First-principles data

[r²SCAN ΔSCF on r²SCAN+rVV10 geometries] amine-functionalized monoclinic HfO2(001) bearing 3.8 bridging NH2 and 3.8 bridging OH groups per square nanometer, O atom (in OH; bonded to H, and to 2 Hf of the surface) of reacted H2O (split into OH (on Hf) and H (on N)), 0.95 nm⁻² coverage (remark: not checked against measurements; the surface is metastable, as it has a lower form; other products may be lower): O 1s BE shift from O with 2 bonded H neighbors in H2O vapor = -4.00 eV, ΔBE_initial(O 1s) vs. O bonded to 2 H in H2O(g) = -0.79 eV, O 1s BE shift due to final-state effects, referenced to O with 2 bonded H neighbors in H2O vapor = -3.21 eV